crystal; space group; case; functional; remark; summed spin population Σρ(Hf) [electrons]; summed spin population Σρ(La) [electrons]; summed spin population Σρ(O) [electrons]
monoclinic HfO2; P21/c; La on Hf's site, charge +1, spin 1, about C1 symmetry; DD-PBE0 on HSE06 geometries; a lower, rearranged state exists; -0.06; 0.04; 2.02